DFT results

[DD-r2SCAN] ordered Hf0.5Zr0.5O2 (Pc, monoclinic), complex formed by a vacancy on the oxygen sublattice and hafnium-site gallium, O position, neighbour shell 2 Hf + 1 Zr averaging 2.11 Å, spin moment 0 μB at q = +1, 1 μB at q = 0, metastable at q = +1 (remark: one charge is never the lowest (negative U)): mass-weighted displacement ΔQ between the charge states (+1/0) = 3.75 amu^½ Å, largest displacement of an atom between the charge states (+1/0) = 0.30 Å
[HISS] O-vacancy defect near the interface of an amorphous La2O3 film on amorphous HfO2, 2.3 Å into the amorphous HfO2 from interface 1, total charge +1, reaction: H in the O vacancy → the vacancy + H on a nearby anion (remark: one path at one site in one model; not checked against measurements): forward barrier = 3.62 eV, reverse barrier = 0.13 eV, reaction energy (final less initial state) = 3.48 eV
[rev-vdW-DF2] SiH(CH3)3(ads) → SiH(CH3)2(ads) + CH3(ads) on O-covered Mo(110), initial O coverage 10.7 atoms nm⁻², surface cell area 1.12 nm² (remark: this method missed its lab check on clean surfaces' barriers; the layer has a lower arrangement that the search missed; a lower path, on which other bonds change too, may exist; further bonds break past the saddle): activation barrier from the adsorbed reactant = 1.79 eV, energy of the transition state relative to the gas-phase reactant = 0.61 eV
[HSE06-D3(BJ)//r2SCAN+rVV10 with a ωB97M-V cluster correction] Si(110), with one F on each top Si atom, etch step (*Si)(*SiF)2SiF + H2O(g) → (*Si)(*SiF)2Si(OH) + HF(g) (H2O replacing F), 1.25 nm² cell (remark: not checked against measurements): adsorption energy before reaction (negative if bound) = -0.35 eV, reaction energy (from the separated reactants to the separated products) = 0.20 eV, reaction energy (from the separated reactants to the adsorbed products, before desorption) = 0.47 eV